DFT results

crystal  case  theory  remark  result
amorphous HfO<sub>2</sub> with 6.7 OH/nm², functionalized by O-H* + MoOF<sub>4</sub> → O-MoOF<sub>3</sub>* + HF  reaction MoOF3* + H2 → MoHOF2* + HF, surface cell area 1.19 nm²  r2SCAN+rVV10  not checked against measurements; an unconfirmed saddle; one patch of a glass that a learned potential made; the precursor's own reaction is doubtful  E<sub>a</sub> from the adsorbed state 1.06 eV; E<sub>TS</sub> − E(separated reactants) 0.97 eV
clean W(110)  trichloro(cyclopentadienyl)hafnium adsorbed on a full inhibitor layer of aniline (bound by aniline → C6H6N* + ½ H2; 2.7 per nm²), less one molecule per cell,, surface cell area 1.48 nm²  transition-state theory on r2SCAN+rVV10  not checked against measurements; with estimated vibrations  molecular desorption activation energy from the local Arrhenius slope at 250 °C 1.76 eV; base-10 logarithm of the Arrhenius A factor for non-dissociative desorption in s⁻¹ at 250 °C 18.7; lg(k<sub>des</sub>/s⁻¹), molecular desorption, T = 150 °C -2.4; lg(k<sub>des</sub>/s⁻¹), molecular desorption, T = 250 °C 1.7; lg(k<sub>des</sub>/s⁻¹), molecular desorption, T = 350 °C 4.4
Ru(0001), with a quarter layer of O in hcp hollows (2×2)  reaction [C4H9S]* + Ru(EtCp)2 → EtCp* + [C4H9S]Ru(EtCp) (Ru(EtCp)2 = bis(ethylcyclopentadienyl)ruthenium) at a full inhibitor layer of butanethiol (bound by BuSH → C4H9S* + ½ H2; 5.7 per nm²), 1.76 nm² cell, gas at 10 Pa  transition-state theory on r2SCAN+rVV10  not checked against measurements; a surface atom is drawn up, over an unknown barrier; from a constrained structure, not a true saddle; with estimated vibrations  lg(A/s⁻¹) for the forward reaction of the adsorbed reactant, T = 250 °C 14.1; log10 of the rate constant from the adsorbed state in s⁻¹ at 250 °C -61.1
bare Cu(111)  reaction [C6H6O3P]* + HfCl4 → Cl* + [C6H6O3P]HfCl3* at a full inhibitor layer of phenylphosphonic acid (bound by PhPO3H2 → PC6H6O3* + ½ H2; 4.7 per nm²), 1.48 nm² cell, gas at 10 Pa  transition-state theory on r2SCAN+rVV10  not checked against measurements; a higher saddle may lie on the way; from a constrained structure, not a true saddle; includes a rearrangement of the surface; the product can fall back, so it assumes a further step that takes 1 s; with estimated vibrations  log10 of the net turnover frequency in s⁻¹ at 150 °C, neglecting competing reactions -16.7; log10 of the net turnover frequency in s⁻¹ at 250 °C, neglecting competing reactions -16.0; log10 of the net turnover frequency in s⁻¹ at 350 °C, neglecting competing reactions -15.5
amorphous SiO2 with 4.1 Si-CH3 per nm²  bis(ethylbenzene)molybdenum adsorbed, 1.45 nm² cell  optB88-vdW//r2SCAN+rVV10  not checked against measurements; one patch of a glass that a learned potential made; the slab may have a lower form  energy of molecular adsorption, with negative values meaning bound -0.96 eV
bare TiN(100)  reaction SiH3(NSi2H6) → SiH2(NSi2H6)* + H*, 1.16 nm² cell, gas at 10 Pa  transition-state theory on rev-vdW-DF2//r2SCAN+rVV10  this method missed its lab check on sticking probabilities; assumes that the H is carried off  log10 of the net turnover frequency in s⁻¹ at 150 °C, neglecting competing reactions 1.4; log10 of the net turnover frequency in s⁻¹ at 250 °C, neglecting competing reactions 1.6; log10 of the net turnover frequency in s⁻¹ at 350 °C, neglecting competing reactions 0.8; log10 of the net turnover frequency in s⁻¹ at 450 °C, neglecting competing reactions 0.3
β-Si<sub>3</sub>N<sub>4</sub>(0001) surface terminated with 6.0 OH nm⁻² and 6.0 NH nm⁻²  reaction Ru(C6H6)(chd) → Ru(C6H6)* + chd (Ru(C6H6)(chd) = (benzene)(1,3-cyclohexadiene)ruthenium), A = 1.50 nm², P = 10 Pa  transition-state theory on HSE06-D3(BJ)//r2SCAN+rVV10  r2SCAN+rVV10 missed its lab check on sticking probabilities; a higher saddle may lie on the way; a lower path may exist; a structure isn't fully relaxed; the saddle covers only part of the step; the saddle may be that of another motion; the slab has a lower form; with estimated vibrations  log10 of the rate constant from the adsorbed state in s⁻¹ at 250 °C -22.4
Ge(100)-(2×1), with one H on each dimer atom  SiHCl3 adsorbed, 1.28 nm² cell, gas at 10 Pa  transition-state theory on r2SCAN+rVV10  not checked against measurements  base-10 logarithm of the equilibrium fractional coverage of the intact adsorbate at 250 °C, without reactions -9.8
clean c-TaN(100), distorted  MoOCl4 adsorbed, surface cell area 1.54 nm²  rev-vdW-DF2//r2SCAN+rVV10  not checked against measurements; a bond of the adsorbed molecule is much longer than in the gas; a structure isn't fully relaxed; its electronic state is in doubt; the ideal slab's distortion is peculiar to this cell  energy of molecular adsorption, with negative values meaning bound -6.73 eV
clean Pt(111)  reaction Hf(NMe2)4 → C8H23HfN4* + H* (by C-H scission; Hf(NMe2)4 = tetrakis(dimethylamido)hafnium) at a full inhibitor layer of butylphosphonic acid (bound by BuPO3H2 → PC4H10O3* + ½ H2; 4.8 per nm²), less one molecule per cell,, A = 1.67 nm², P = 10 Pa  transition-state theory on optB88-vdW//r2SCAN+rVV10  not checked against measurements; other bonds change too; the reference layer relaxed to a lower form; with estimated vibrations  log10 of the net turnover frequency in s⁻¹ at 150 °C, neglecting competing reactions -13.2; log10 of the net turnover frequency in s⁻¹ at 250 °C, neglecting competing reactions -11.7; log10 of the net turnover frequency in s⁻¹ at 350 °C, neglecting competing reactions -10.8
Si(100)-(2×1):OH,H (one pair per dimer, OH confined to one side of the dimer row)  reaction O-[C3H9Si]* + MoCl5 → O-MoCl4* + [C3H9Si]Cl at a full inhibitor layer of (dimethylamino)trimethylsilane (bound by SiMe3(NMe2) + H* → SiC3H9* + C2H7N; 3.4 per nm²), A = 1.18 nm², P = 10 Pa  transition-state theory on r2SCAN+rVV10  not checked against measurements; an electron may have moved between the precursor and the surface; from a constrained structure, not a true saddle; the final products' energy is unknown; with estimated vibrations  log10 of the net turnover frequency in s⁻¹ at 250 °C, neglecting competing reactions -38.0; log10 of the net turnover frequency in s⁻¹ at 400 °C, neglecting competing reactions -29.6; log10 of the net turnover frequency in s⁻¹ at 550 °C, neglecting competing reactions -24.2
Si<sub>0.5</sub>Ge<sub>0.5</sub>(100)-(2×1) with the dangling bond of each dimer atom saturated by one H  reaction Si3H8 → SiH(SiH3)2* + H* (opening one of the surface's Si-Ge bonds), A = 1.22 nm², P = 10 Pa  transition-state theory on rev-vdW-DF2//r2SCAN+rVV10  this method missed its lab check on sticking probabilities; one random arrangement of the alloy; with estimated vibrations  log10 of the rate constant from the adsorbed state in s⁻¹ at 250 °C -4.6
amorphous RuO<sub>2</sub> film on Ru(0001) bearing 3.8 OH/nm² (model of the native oxide on Ru)  reaction O-H* + Zr(NMe2)4 → O-Zr(NMe2)3* + HNMe2 (Zr(NMe2)4 = tetrakis(dimethylamido)zirconium), surface cell area 1.57 nm²  optB88-vdW//r2SCAN+rVV10  r2SCAN+rVV10 missed its lab check on barriers; its electronic state is in doubt; one patch of a glass that a learned potential made  E<sub>TS</sub> − E(separated reactants) -3.30 eV